Computed values

crystal & space group & theory & ΔE$_{mix}$ vs. P213 PdAl and P213 NiAl [meV atom⁻¹] \\
\hline
NiPdAl$_{2}$ & No. 4 & MACE-MPA-0 (machine-learned potential) & 31.23 \\